Task: estimate the PET-OMAD-S+D3(BJ) (machine-learned potential) result for Cd<sub>2</sub>Hg<sub>2</sub>Cl<sub>3</sub>I<sub>5</sub> (space group Pmm2) (+1% biaxial strain in the (001) plane) (remark: doubtful: it relaxed to a cell whose proportions differ from the given one's by over 8%).
Answer: E(ε) − E(0) 0.214 meV/atom and mean in-plane normal stress in the tension-positive convention 0.106 GPa

Q: What does PET-OMAD-S+D3(BJ) (machine-learned potential) give for a sheet of WMoSe3Te (+0.75% uniaxial strain in its plane, at right angles to a shortest lattice vector)?
A: The E(ε) − E(0) is 0.575 meV/atom and the uniaxial stress (tension positive) is 0.786 N/m.

Q: What does DFT (PBE) give for a 2D form of ordered SiAs<sub>0.5</sub>P<sub>0.5</sub> (+2% biaxial strain in its plane)?
A: The E(ε) − E(0) is 7.311 meV/atom and the average in-plane stress σ<sub>2D</sub> (+ tensile, − compressive) is 1.841 N/m.

Task: estimate the rigid-ion Morse (force field) result for ordered Zr<sub>0.5</sub>Ti<sub>0.5</sub>O<sub>2</sub> (space group I-4m2) (+0.8% biaxial strain in the (001) plane).
Answer: E(ε) − E(0) 2.116 meV/atom and mean in-plane normal stress in the tension-positive convention 3.219 GPa

Q: What does MACE-MPA-0+D3(BJ) (machine-learned potential) give for layered hexagonal AlN (+2.4% uniaxial strain along [0001])?
A: The E(ε) − E(0) is 3.740 meV/atom and the σ (uniaxial, tension positive) is 5.021 GPa.

Q: What does rigid-ion Morse (force field) give for Mg<sub>4</sub>MnO<sub>5</sub> (space group R-3m) (+0.8% uniaxial strain along [0001])?
A: The E(ε) − E(0) is 0.470 meV/atom and the σ (uniaxial, tension positive) is 1.954 GPa.

Task: estimate the GFN1-xTB (tight binding) result for ordered Ge<sub>0.25</sub>Si<sub>0.75</sub> (space group Pm) (-4.5% biaxial strain in the (001) plane, other dimensions held).
Answer: E(ε) − E(0) 65.25 meV/atom and mean in-plane normal stress in the tension-positive convention -11.40 GPa

Q: What does DFT (r2SCAN) give for In4SbP3 (space group P-43m) (+1.5% biaxial strain in the (001) plane)?
A: The E(ε) − E(0) is 3.107 meV/atom and the mean in-plane normal stress in the tension-positive convention is 1.195 GPa.

Task: estimate the DFT (PBEsol) result for ScInO<sub>3</sub> (space group R32) (+3% biaxial strain in the (0001) plane, other dimensions held).
Answer: E(ε) − E(0) 28.10 meV/atom and mean in-plane normal stress in the tension-positive convention 11.95 GPa

Task: estimate the PET-OMat-S (machine-learned potential) result for Ta<sub>2</sub>NbCN<sub>2</sub> (space group Imm2) (+2% biaxial strain in the (001) plane, other dimensions held).
Answer: E(ε) − E(0) 19.45 meV/atom and mean in-plane normal stress in the tension-positive convention 12.44 GPa

Q: What does PET-OMat-S (machine-learned potential) give for Co<sub>2</sub>GeS<sub>2</sub>Se (space group P2<sub>1</sub>) (+2.4% biaxial strain in the (010) plane, other dimensions held)?
A: The E(ε) − E(0) is 16.21 meV/atom and the mean in-plane normal stress in the tension-positive convention is 6.964 GPa.

Q: What does MACE-MPA-0 (machine-learned potential) give for ZrTe (space group P-6m2) (+1.5% biaxial strain in the (0001) plane, other dimensions held)?
A: The E(ε) − E(0) is 6.694 meV/atom and the mean in-plane normal stress in the tension-positive convention is 2.888 GPa.

Task: estimate the DFT (PBE) result for LiInO<sub>2</sub> (space group I4<sub>1</sub>/amd) (+2% uniaxial strain along [001], other dimensions held).
Answer: E(ε) − E(0) 1.203 meV/atom and σ (uniaxial, tension positive) 1.581 GPa

Task: estimate the rigid-ion Morse (force field) result for ordered Ge<sub>0.75</sub>Si<sub>0.25</sub>O<sub>2</sub> (space group C2/m) (-2.4% uniaxial strain along [100], other dimensions held).
Answer: E(ε) − E(0) 7.641 meV/atom and σ (uniaxial, tension positive) -11.44 GPa

Q: What does DFT (PBEsol) give for a 2D form of ZrTiS<sub>2</sub>Se<sub>2</sub> (+1% uniaxial strain along a shortest lattice vector)?
A: The E(ε) − E(0) is 0.472 meV/atom and the uniaxial stress (tension positive) is 0.598 N/m.

Task: estimate the GFN1-xTB (tight binding) result for cubic GaAs (+3% biaxial strain in the (001) plane, other dimensions held).
Answer: E(ε) − E(0) 15.77 meV/atom and mean in-plane normal stress in the tension-positive convention 3.267 GPa

Q: What does PW91 give for Ag<sub>4</sub>PdNiSn<sub>2</sub> (space group P-4m2) (+4.5% shear strain between [001] and [110]) (remark: doubtful: it includes the strain energy of another functional's geometry)?
A: The E(ε) − E(0) is 6.952 meV/atom.

Q: What does MACE-MPA-0 (machine-learned potential) give for CoV<sub>2</sub>RuO<sub>6</sub> (space group R3) (+2% biaxial strain in the (0001) plane, other dimensions held)?
A: The E(ε) − E(0) is 9.689 meV/atom and the mean in-plane normal stress in the tension-positive convention is 6.969 GPa.

Q: What does MACE-MPA-0 (machine-learned potential) give for Pt<sub>4</sub>GeV (space group P-6m2) (+2.4% biaxial strain in the (0001) plane, other dimensions held)?
A: The E(ε) − E(0) is 24.94 meV/atom and the mean in-plane normal stress in the tension-positive convention is 10.04 GPa.

Q: What does PET-OMat-S (machine-learned potential) give for Ni3Si (space group Pm-3m) (+1.2% biaxial strain in the (111) plane)?
A: The E(ε) − E(0) is 4.305 meV/atom and the mean in-plane normal stress in the tension-positive convention is 5.207 GPa.

Q: What does PET-MAD-S 1.6 (machine-learned potential) give for YGe<sub>3</sub> (space group Cmcm) (-1% biaxial strain in the (001) plane)?
A: The E(ε) − E(0) is 2.002 meV/atom and the mean in-plane normal stress in the tension-positive convention is -1.594 GPa.

Task: estimate the PBE+D3(BJ) result for ordered HfS<sub>1.2</sub>Se<sub>0.8</sub> (space group Cm) (-2% biaxial strain in the (001) plane).
Answer: E(ε) − E(0) 9.581 meV/atom and mean in-plane normal stress in the tension-positive convention -3.404 GPa

Q: What does MACE-MPA-0 (machine-learned potential) give for CdSnO<sub>3</sub> (space group R32) (+3% biaxial strain in the (11-20) plane, other dimensions held)?
A: The E(ε) − E(0) is 20.65 meV/atom and the mean in-plane normal stress in the tension-positive convention is 7.700 GPa.

Task: estimate the SevenNet-l3i5 (machine-learned potential) result for ordered Zr<sub>0.75</sub>Hf<sub>0.25</sub>O<sub>2</sub> (space group Pmm2) (-0.75% uniaxial strain along [100]).
Answer: E(ε) − E(0) 0.381 meV/atom and σ (uniaxial, tension positive) -1.419 GPa

Task: estimate the DFT-LDA result for ordered Sb<sub>2</sub>Te<sub>1.5</sub>Se<sub>1.5</sub> (space group Cm) (-2.25% biaxial strain in the (001) plane, other dimensions held) (remark: doubtful).
Answer: E(ε) − E(0) 10.48 meV/atom

Q: What does PET-OMAD-S (machine-learned potential) give for ScTi<sub>3</sub>N<sub>4</sub> (space group Pm-3m) (-1% biaxial strain in the (001) plane)?
A: The E(ε) − E(0) is 3.893 meV/atom and the mean in-plane normal stress in the tension-positive convention is -6.701 GPa.

Q: What does SevenNet-l3i5+D3(BJ) (machine-learned potential) give for GaAl<sub>2</sub>N<sub>3</sub> (space group Immm) (+2% biaxial strain in the (001) plane)?
A: The E(ε) − E(0) is 12.00 meV/atom and the mean in-plane normal stress in the tension-positive convention is 10.85 GPa.

Q: What does DFT-LDA give for LiLa<sub>4</sub>CuO<sub>8</sub> (space group Cmmm) (+0.8% uniaxial strain along [100])?
A: The E(ε) − E(0) is 0.400 meV/atom and the σ (uniaxial, tension positive) is 1.461 GPa.

Q: What does PET-OMAD-S (machine-learned potential) give for VW4N5 (space group P-6m2) (-1.5% biaxial strain in the (0001) plane)?
A: The E(ε) − E(0) is 7.978 meV/atom and the mean in-plane normal stress in the tension-positive convention is -9.044 GPa.

Task: estimate the MACE-MPA-0 (machine-learned potential) result for Pb<sub>2</sub>TiSnO<sub>6</sub> (space group I4mm) (+1.5% biaxial strain in the (001) plane, other dimensions held).
Answer: E(ε) − E(0) 5.095 meV/atom and mean in-plane normal stress in the tension-positive convention 3.518 GPa

Task: estimate the MACE-MPA-0 (machine-learned potential) result for BiRuO3 (space group R3c) (+1% biaxial strain in the (0001) plane).
Answer: E(ε) − E(0) 1.735 meV/atom and mean in-plane normal stress in the tension-positive convention 2.154 GPa

Task: estimate the SevenNet-l3i5 (machine-learned potential) result for ordered V<sub>3</sub>Ge<sub>0.5</sub>Si<sub>0.5</sub> (space group Pm-3) (+2.4% uniaxial strain along [001]).
Answer: E(ε) − E(0) 3.507 meV/atom and σ (uniaxial, tension positive) 3.717 GPa